Simulation summary

trigonal MoTaS₃Se (#156), neutral molybdenum-site vacancy (V_Mo), supercell size: 24 atoms, reference: pure elements / DFT-r2SCAN (remark: doubtful: it includes the strain energy of another functional's geometry) / E_form 6.84 eV
bromellite (beryllium monoxide), neutral native oxygen interstitial (Oᵢ), Be-rich limit, 36-atom supercell / DFT-PBEsol / E_form 9.38 eV
monoclinic ordered Ga₀.₅Al₀.₅As₀.₅Sb₀.₅ (#6), neutral aluminum-on-antimony antisite (Al_Sb) (site 2 of 2), supercell size: 32 atoms, reference: pure elements / PBE+D3(BJ) (remark: doubtful: it includes the strain energy of another functional's geometry) / E_form 1.91 eV
monoclinic Cd₃SeTe₂ (#5), neutral selenium-site vacancy (V_Se), supercell size: 24 atoms, reference: pure elements / DFT-r2SCAN (remark: doubtful: it includes the strain energy of another functional's geometry) / E_form 2.33 eV
C15 Zn₂Hf, neutral hafnium-site vacancy (V_Hf), Zn-rich limit, 24-atom supercell / DFT-PBE (remark: doubtful: it includes the strain energy of another functional's geometry) / E_form 0.84 eV
trigonal Ga₅InN₆ (#156), neutral gallium-site vacancy (V_Ga) (site 2 of 5), supercell size: 36 atoms, reference: pure elements / DFT-r2SCAN / E_form 8.14 eV
trigonal ZrHf₂C₃ (#164), neutral zirconium-on-hafnium antisite (Zr_Hf), supercell size: 24 atoms, reference: pure elements / MACE-MPA-0 (machine-learned potential) / E_form 0.32 eV
rhombohedral Hg₂PBr (#160), neutral bromine-site vacancy (V_Br), supercell size: 28 atoms, reference: pure elements / PET-OMat-S (machine-learned potential) / E_form 2.00 eV
orthorhombic AlBAs₂ (#24), neutral aluminum-site vacancy (V_Al) (site 2 of 2), supercell size: 32 atoms, reference: pure elements / DFT-PBEsol / E_form 2.22 eV
monoclinic ordered SnSe₁.₂₅S₀.₇₅ (#8), neutral selenium-on-tin antisite (Se_Sn) (next to 3 S and 3 Se), supercell size: 24 atoms, reference: pure elements / PET-OMAD-S+D3(BJ) (machine-learned potential) / E_form 1.73 eV
rhombohedral TiScN₂ (#166), neutral scandium-site vacancy (V_Sc), supercell size: 28 atoms, reference: pure elements / MACE-MPA-0 (machine-learned potential) / E_form 4.05 eV
Li2PtH4 (I4/mmm), neutral H vacancy, 28-atom cell, from the pure elements / DFT-PBE (remark: doubtful: it includes the strain energy of another functional's geometry) / E_form 1.38 eV